First-principles data

When HfO<sub>2</sub> (orthorhombic, Pca21, polar) with 1.56% of the anions replaced by S (Hf<sub>32</sub>O<sub>63</sub>S periodic cell, no epitaxial constraint, relaxed lattice) is calculated with HSE06 on r2SCAN+rVV10 geometries (remark: not checked against measurements), the calculated band gap (counting any defect levels) is 5.02 eV.
We ran DFT-LDA on layer-doped t-HfO<sub>2</sub> (P42/nmc, Y cation fraction 6.25%, adjacent cation planes parallel to the polar phase's ac plane filled in succession, charge compensated by vacancies on 1.56% of the O sublattice) (Hf<sub>30</sub>Y<sub>2</sub>O<sub>63</sub> periodic cell, no epitaxial constraint, relaxed lattice) (remark: not checked against measurements; the tetragonal cell is distorted, and is tetragonal only on average) and found that its calculated band gap (counting any defect levels) is 4.24 eV.
When monoclinic (P21/c) ZrO2 with Eu on 6.25% of the cation sites and compensating vacancies on 1.56% of the O sites (stress-free, one quasi-random Zr30Eu2O63 cell) is calculated with HSE06 on r2SCAN+rVV10 geometries (remark: not checked against measurements; 4f levels left out), the calculated band gap (counting any defect levels) is 5.21 eV.
When ferroelectric orthorhombic (Pca2_1) ZrO<sub>2</sub> with 3.12% uncompensated oxygen vacancies (per O site) ((001) film, biaxial strain of 0%, Zr<sub>32</sub>O<sub>62</sub> cell, uniform switching in which the structure passes through the tetragonal phase) is calculated with HSE06 on r2SCAN+rVV10 geometries, the calculated band gap (at the transition state) is 1.97 eV.
We ran HSE06 on r2SCAN+rVV10 geometries on rock salt Zn0.67Mg0.33O with uncompensated vacancies on 4.17% of the O sites (fully relaxed Zn<sub>32</sub>Mg<sub>16</sub>O<sub>46</sub> supercell, one special quasi-random structure) (remark: this method missed its lab check) and found that its calculated band gap (counting any defect levels) is 1.89 eV.
When wurtzite Al<sub>0.67</sub>Sc<sub>0.33</sub>N co-doped with Ca (2.08% of cation sites) and Si (2.08% of cation sites) (σ = 0, Al<sub>30</sub>Sc<sub>16</sub>SiCaN<sub>48</sub> SQS (one configuration), homogeneous P reversal, wurtzite → h-BN-like → inverted wurtzite) is calculated with HSE06 on r2SCAN+rVV10 geometries, the calculated band gap (at the transition state) is 2.96 eV.
We ran HSE06 on r2SCAN+rVV10 geometries on polar orthorhombic (Pca21) Hf0.5Zr0.5O2 with Al on 6.25% of the cation sites and Cl on 3.12% of the anion sites (stress-free, one quasi-random Hf15Zr15Al2O62Cl2 cell) (remark: not checked against measurements) and found that its calculated band gap (counting any defect levels) is 5.55 eV.
When polar Pca2₁ HfO<sub>2</sub> containing Sc on 6.25% of cation sites together with compensating O-site vacancies on 1.56% of O sites ((111) film, +2% biaxial strain, Hf<sub>30</sub>Sc<sub>2</sub>O<sub>63</sub> SQS cell, homogeneous polarization switching via Pbcm with O crossing the cation planes) is calculated with HSE06 on r2SCAN+rVV10 geometries, the calculated band gap (at the transition state) is 4.95 eV.
We ran HSE06 on r2SCAN+rVV10 geometries on an antiparallel bilayer of GaSe-type AlSe on ZrS<sub>2</sub> in AbC AccA stacking (sites labeled bottom to top, uppercase for anions and lowercase for cations, strained to the same lattice parameter) (remark: not checked against measurements) and found that its calculated band gap is 1.31 eV.
When rs-ZnO with 12.5% Al and 6.25% charge-compensating vacancies on the cation sites (fully relaxed Zn<sub>39</sub>Al<sub>6</sub>O<sub>48</sub> supercell, one special quasi-random structure) is calculated with HSE06 on r2SCAN+rVV10 geometries (remark: this method missed its lab check), the calculated band gap (counting any defect levels) is 3.18 eV.
We ran HSE06 on r2SCAN+rVV10 geometries on rs-ZnO with 8.33% Y and 4.17% charge-compensating vacancies on the cation sites (fully relaxed Zn<sub>42</sub>Y<sub>4</sub>O<sub>48</sub> supercell, one special quasi-random structure) (remark: this method missed its lab check) and found that its calculated band gap (counting any defect levels) is 3.05 eV.
We ran r2SCAN meta-GGA on layered hexagonal AlN alloyed with Y (8.33% of the cation sublattice), flat layers imposed (epitaxially strained to the (0001) plane of the wurtzite phase at +1% biaxial strain, single Al<sub>44</sub>Y<sub>4</sub>N<sub>48</sub> SQS) (remark: the same calculation in HSE06 missed its lab check) and found that its calculated band gap (counting any defect levels) is 3.15 eV.
We ran HSE06 on r2SCAN+rVV10 geometries on ZrO<sub>2</sub> (Pca2₁) ((101)-oriented film under +1% epitaxial (biaxial) strain, coherent switching by the shift-across (SA) path through Pbcm) and found that its calculated band gap (at the transition state) is 5.49 eV.
We ran HSE06 on r2SCAN+rVV10 geometries on a parallel bilayer of Bi2Se3 in AbCaB AbCaB stacking (site letters run upward through the stack, cations lowercase and anions uppercase) (remark: not checked against measurements) and found that its calculated band gap is 1.15 eV.
We ran HSE06 on r2SCAN+rVV10 geometries on polar o-ZrO<sub>2</sub> with 6.25% of the cations replaced by Sn ((111) film, -2% biaxial strain, Zr<sub>30</sub>Sn<sub>2</sub>O<sub>64</sub> SQS cell, homogeneous polarization switching via Pbcm with O crossing the cation planes) and found that its calculated band gap (at the transition state) is 5.48 eV.
We ran r2SCAN+rVV10 on (Ga, La)-codoped AlN in the rocksalt structure (12.5% and 12.5% of cation sites, respectively) (fully relaxed Al<sub>36</sub>Ga<sub>6</sub>La<sub>6</sub>N<sub>48</sub> supercell, one special quasi-random structure) (remark: the same calculation in HSE06 missed its lab check) and found that its calculated band gap (counting any defect levels) is 2.41 eV.
When rutile TiO<sub>2</sub> with 1 Ti replaced by W and 2 O by N in a supercell of 16 formula units (lowest-energy ordering among those sampled, stress-free cell, SG Fmm2) is calculated with HSE06 on r2SCAN+rVV10 geometries (remark: not checked against measurements), the calculated band gap is 3.17 eV.
We ran r2SCAN+rVV10 on a bilayer of MoSiGeN4 (N-Si-N-Mo-N-Ge-N from the bottom) on WSi2N4 in AbBcBbA CbBaBbC stacking (sites labeled bottom to top, uppercase for anions and lowercase for cations, strained to the same lattice parameter) (remark: not checked against measurements) and found that its calculated band gap is 1.45 eV.
We ran HSE06 on r2SCAN+rVV10 geometries on polar Pca2₁ Hf<sub>0.5</sub>Zr<sub>0.5</sub>O<sub>2</sub> containing Zn on 3.12% of cation sites together with compensating O-site vacancies on 1.56% of O sites ((001) film with ε<sub>xx</sub> = ε<sub>yy</sub> = +2% in the film plane, one Zr<sub>16</sub>Hf<sub>15</sub>ZnO<sub>63</sub> SQS supercell, all polar units switched together via the tetragonal phase) (remark: the band's highest image may be no saddle; the tetragonal structure is no minimum here, so the path may pass by others) and found that its calculated band gap (at the transition state) is 5.51 eV.
We ran DD-PBE0 on r2SCAN+rVV10 geometries on perovskite CaTiO3 with 1 K for Ca and 1 Nb for Ti in 8 formula units (one quasi-random cell, stress-free, space group P1) (remark: not checked against measurements) and found that its calculated band gap is 3.79 eV.
When zinc blende AlN with Zn on 12.5% of the cation sites and W on 4.17% of the cation sites (stress-free, one quasi-random Al40Zn6W2N48 cell) is calculated with HSE06 on r2SCAN+rVV10 geometries (remark: this method missed its lab check), the calculated band gap (counting any defect levels) is 1.87 eV.
When WSe<sub>2</sub>, 6 layers, stacked AbA BcB CaC BcB CaC AbA (site letters run upward through the stack, cations lowercase and anions uppercase) is calculated with DFT-LDA (remark: not checked against measurements), the calculated band gap is 0.94 eV.
When layered hexagonal (held flat) Al0.75Sc0.25N with Si on 6.25% of the cation sites and compensating vacancies on 2.08% of the cation sites (clamped to the wurtzite phase's (0001) plane at +1% biaxial strain, one quasi-random Al32Sc12Si3N48 cell) is calculated with r2SCAN meta-GGA (remark: the same calculation in HSE06 missed its lab check), the calculated band gap (counting any defect levels) is 2.24 eV.
When polar orthorhombic (Pca21) Hf0.25Zr0.75O2 with Mg on 6.25% of the cation sites and compensating vacancies on 3.12% of the O sites (stress-free, one quasi-random Zr23Hf7Mg2O62 cell) is calculated with DFT-LDA (remark: not checked against measurements), the calculated band gap (counting any defect levels) is 3.71 eV.